Computed values

cubic Cs₂PbGeBr₆ (space group Fm3̄m, cubic) by r²SCAN+rVV10 -> formation energy -1.34 eV atom⁻¹
cubic LiLuPdSn (space group F4̄3m, cubic) by r²SCAN+rVV10 -> effective hole mass m_h* along the direction of largest mass 0.24 m0, energy separation between the highest and second-highest valence bands at the VBM k-point 1.08 eV, closest approach in energy of the next band to the lowest conduction band in the vicinity of the CBM 1.22 eV, minimum VB1–VB2 splitting over states near the VBM 0.43 eV, conduction-band complexity factor 15.6
Tl4GeO4 (space group I41/a) by DFT-r2SCAN -> density ρ 7.63 g/cc, atomization energy per atom 3.73 eV atom⁻¹
monoclinic BiMnCrS₄ (space group P2/m, monoclinic) by r²SCAN+rVV10 -> density ρ 5.31 g/cc, energy above the convex hull of competing phases 236 meV atom⁻¹, atomization energy per atom 3.79 eV atom⁻¹, N(E_F) 0.19 per eV per atom
monoclinic BiSbI₂ (space group C2/m, monoclinic) by DFT-HSE06 -> calculated smallest direct gap 1.29 eV
rhombohedral Sc₂ZrC₂ (space group R3̄m, rhombohedral) by DFT-r2SCAN -> volume per atom 16.3 A^3/atom
tetragonal SrTa₂O₆ (strontium metatantalate) (space group P4/mmm, tetragonal) by a calculation of effective masses (r²SCAN on HSE06's structure, without spin-orbit coupling) -> avg. m_h* 1.93 m0, conduction-band density of states effective mass 0.97 m0, electron effective mass in the lightest direction 0.30 m0, electron effective mass in the heaviest direction 21.69 m0, energy separation to the next conduction band at the CBM 0.16 eV, density of states effective mass of holes m_dh 5.43 m0
rhombohedral Na₂Ag₂Sn (space group R3̄m, rhombohedral), wavelength: 633, thickness: 10 by PBEsol, from the optical spectrum -> plasma frequency of the Drude term 5.23 eV